[r²SCAN+rVV10] K4Ce3S8 (R-3m): electron DOS effective mass = 37 mₑ, conduction-band effective DOS at room temperature = 5.7e+21 cm^-3, spacing of the two lowest CBs = 0.00 eV, hole effective mass = 3.0 mₑ, mh* (DOS) = 7.5 mₑ, VB effective density of states at room temperature = 5.1e+20 cm^-3
[HSE06] Cu3NbTe3Se (R3m): theoretical direct gap Eg^dir = 2.13 eV, theoretical band gap in the presence of spin-orbit coupling = 1.40 eV, theoretical minimum vertical band gap in the presence of SOC = 2.11 eV
[r2SCAN] tetragonal Ti3CrRu4 (No. 123): V/N = 14.2 Å^3/atom
[r2SCAN] Sc3Pd3Zn2 (P63/mcm): mean atoms-in-molecules (AIM) basin volume for Sc = 12.6 Å^3, mean atoms-in-molecules (AIM) basin volume for Pd = 24.8 Å^3, mean atoms-in-molecules (AIM) basin volume for Zn = 14.0 Å^3
[r2SCAN] monoclinic NaInCr2O8·2H2O (No. 12): main component Vzz of the EFG tensor at Na = -0.62 ×10²¹ V/m², sodium electric field gradient (EFG) asymmetry parameter = 0.56, Na NQCC (absolute value) = 1.57 MHz, position of the highest-frequency peak in the sodium NQR spectrum = 0.825 MHz, main component Vzz of the EFG tensor at In = -1.11 ×10²¹ V/m², indium electric field gradient (EFG) asymmetry parameter = 0.34
[r2SCAN] monoclinic CaCuTeO5 (No. 15): hole effective mass at 5° from [101] = 3.9 mₑ
[r2SCAN] weberite-type La3TaO7 (Cmcm): 5d orbital population per La atom (occupied states) = 1.1, occupied La 5d band centre relative to the VBM = -2.11 eV, 4f orbital population per La atom (occupied states) = 0.2, occupied La 4f band centre relative to the VBM = -1.06 eV, 5d orbital population per Ta atom (occupied states) = 2.3, occupied Ta 5d band centre relative to the VBM = -3.35 eV
[r²SCAN+U] BaZnMoF7 (P21/c): mean atoms-in-molecules (AIM) basin volume for Ba = 23.8 Å^3, mean atoms-in-molecules (AIM) basin volume for Zn = 8.5 Å^3, mean atoms-in-molecules (AIM) basin volume for Mo = 12.5 Å^3, mean atoms-in-molecules (AIM) basin volume for F = 13.4 Å^3